First-principles data

Calculations on TiPtNiMg intermetallic in F-43m, #216 with r²SCAN yield a calculated energy band gap of 0.00 eV.